We ran r2SCAN on Cr7B10 (space group Cmmm) and found that its ΔH_f is -0.36 eV atom⁻¹. We ran r2SCAN+U on Li2FeBO4 (space group Pc) and found that its ΔH_f is -2.25 eV atom⁻¹. When MgZnBe4N4 (space group P2/m) is calculated with HSEsol, the ΔH_f is -0.99 eV atom⁻¹. We ran r2SCAN+U on BaNi2(AsO4)2 (space group R-3) and found that its ΔH_f is -1.84 eV atom⁻¹. When Rb2CuSb (space group Cmcm) is calculated with r2SCAN+rVV10, the ΔH_f is -0.38 eV atom⁻¹. We ran r2SCAN+rVV10 on BaAl2Se4 (space group P4/nbm) and found that its ΔH_f is -1.52 eV atom⁻¹. We ran r2SCAN on Fe8AlGe3 (space group Pmm2) and found that its ΔH_f is -0.01 eV atom⁻¹. We ran PBEsol on Co8Ni12Cu3B6 (space group Fm-3m) and found that its ΔH_f is -0.17 eV atom⁻¹.